DFT results

RbLiH2Cl4 (space group I422); DD-RSH-CAM+SOC; calculated smallest direct gap 8.108 eV
rubidium magnesium gold selenide (RbMgAuSe2) (space group P2/c); GGA-PBEsol (remark: doubtful: it relaxed to a cell whose proportions differ from the given one's by over 8%); calculated smallest direct gap 2.019 eV